DFT results

With vdW-DF-cx, we obtain for BaPb2Sn3O9 [No. 123] (remark: doubtful) a directional harmonic mean hole mass ⟨1/m_h*⟩⁻¹ of 1.337 m₀. With PET-OMat-S (machine-learned potential), we obtain for HfSi3C2Ge2 [No. 156] (remark: doubtful: it includes the strain energy of another functional's geometry) a formation energy of 0.08 eV per atom.